Calculated properties

Ba4CaO6Sr (space group #12) by PBEsol -> volume 18.8 Å³ per atom
Lu2NbO8Ta (space group #3) by MACE-MPA-0 (machine-learned potential) -> volume 12.1 Å³ per atom
C4HfTi3 (space group #64) by PBEsol -> volume 11.2 Å³ per atom
Cr3Fe2Ir4 (space group #71) by PBEsol (remark: not the ground state; doubtful: two programs disagree under PBEsol) -> volume 12.6 Å³ per atom
Pd2Co2Ni2Si2Ge (space group Pm) by SOGGA -> volume 12.0 Å³ per atom
Sc2GaAlN4 (space group P1) by PET-MAD-S 1.6 (machine-learned potential) -> volume 10.1 Å³ per atom
AsSbY2 (space group #194) by PET-MAD-S 1.6 (machine-learned potential) -> volume 27.6 Å³ per atom
BaSr2Pb2Nb4O15 (space group P3m1) by MACE-MPA-0 (machine-learned potential) -> volume 14.4 Å³ per atom
AgLaMgPd (space group #160) by PET-OMAD-S (machine-learned potential) -> volume 22.5 Å³ per atom
CdZn2S3 (space group Cc) by PBEsol -> volume 20.9 Å³ per atom
Ru2PtAl3 (space group Cmmm) by PBEsol -> volume 13.4 Å³ per atom
IrLa2Pd (space group #38) by PET-MAD-S 1.6 (machine-learned potential) -> volume 24.1 Å³ per atom